* ordered GaTe0.125Se0.5S0.375 (space group P3m1), -2.4% biaxial strain in (0001), no Poisson relaxation: GW (G₀W₀@r2SCAN) calculated bandgap 1.0 eV
* Ti2NbSb (space group Ama2), -0.75% (001) biaxial strain: hybrid DFT (HSE06) calculated bandgap 0.0 eV